At the HSE06 level, Ga3Tl6Zr2Hf in Fmmm, orthorhombic shows a density of states within about 0.4 eV of the Fermi level of 0.291 states/eV per atom, a highest zone-centre vibration of the computed cell of 175.7 cm⁻¹ and an energy of mixing from ZrTl2Ga and HfTl2Ga in the I4/mmm structure of -0.502 meV/atom.
According to PBEsol, Sn substituting for Si (next to 6 Cu and 3 Mg) in MgCuSi in P31m (1 in 9) has a density of states within about 0.4 eV of the Fermi level of 0.383 states/eV per atom.
At the r2SCAN+D3(BJ) level, Ti3ZrSe8 in P-3m1, trigonal shows a density of states within about 0.4 eV of the Fermi level of 0.243 states/eV per atom and an energy of mixing from TiSe2 and ZrSe2 in the P-3m1 structure of 16.48 meV/atom.
At the r2SCAN level, a neutral Cu vacancy (next to 1 Au, 1 Cu and 6 Sn) in CoAu2Cu3Sn6 in P3m1 (36-atom cell) shows a density of states within about 0.4 eV of the Fermi level of 0.427 states/eV per atom.
At the HSE06 level, the point defect Pb_Al in AlMnSi in P4/nmm, tetragonal (1 in 8) shows a density of states within about 0.4 eV of the Fermi level of 0.317 states/eV per atom, a spin polarisation near the Fermi level of -25.05 %, a net spin moment of the cell of 26.37 μB and a largest spin moment on one atom of 3.693 μB.
At the r2SCAN+D3(BJ)-ATM+SOC level, the neutral point defect V_S (site 1 of 3) in Pt2Ti2S3Se5 in Pm, monoclinic (24-atom cell) shows a density of states within about 0.4 eV of the Fermi level of 0.351 states/eV per atom.
According to r2SCAN, In substituting for Al in Hf3Rh2Al3 in P-62m (1 in 9) has a density of states within about 0.4 eV of the Fermi level of 0.450 states/eV per atom.
At the PBEsol level, the point defect Pb_In in InAg3 in P63/mmc, hexagonal (1 in 6) shows a density of states within about 0.4 eV of the Fermi level of 0.308 states/eV per atom.
According to LDA, Pb substituting for Sn (8-fold site) in Zr5Sn4 in P63/mcm (6.25% Pb) has a density of states within about 0.4 eV of the Fermi level of 0.573 states/eV per atom.
According to r2SCAN+D3(BJ), the neutral point defect V_Y (site 2 of 2) in ZrY2CaP4 in P2/m, monoclinic (32-atom cell) has a density of states within about 0.4 eV of the Fermi level of 0.356 states/eV per atom.
According to HSE06, WTaZr3C5 in Cm, monoclinic has a density of states within about 0.4 eV of the Fermi level of 0.206 states/eV per atom.
At the rev-vdW-DF2 level, the point defect Sb_V in A15 IrV3 (1 in 24) shows a density of states within about 0.4 eV of the Fermi level of 0.842 states/eV per atom.
At the optB88-vdW level, the point defect Sb_Pt (next to 3 Pt and 3 Te) in Pt2Te3 in R-3m, rhombohedral (1 in 16) shows a density of states within about 0.4 eV of the Fermi level of 0.390 states/eV per atom.
According to HSE06, Co2Y5Si in Fmmm, orthorhombic has a density of states within about 0.4 eV of the Fermi level of 0.665 states/eV per atom.
According to PBEsol, the neutral point defect V_Ga in Ga2Zn2Ca2Ba in R-3m, rhombohedral (28-atom cell) (remark: doubtful: the average over energy may be far from the value at the Fermi level itself, and can even change the other way) has a density of states within about 0.4 eV of the Fermi level of 0.540 states/eV per atom.
According to r2SCAN+rVV10, the neutral point defect V_Co in CoMg4 in I4/m, tetragonal (60-atom cell) has a density of states within about 0.4 eV of the Fermi level of 0.439 states/eV per atom, a spin polarisation near the Fermi level of -30.36 %, a net spin moment of the cell of 11.61 μB and a largest spin moment on one atom of 1.467 μB.